Computed values

Compound & Symmetry & Theory & Result \\
\hline
ordered In$_{0.2}$Al$_{0.8}$Sb & No. 8 & DFT (PBEsol) & hole eff. mass (directional harmonic avg.) 0.151 m0 \\
In$_{3}$AlP$_{3}$As & No. 156 & DFT (LDA) & electron effective mass 0.05 m0 \\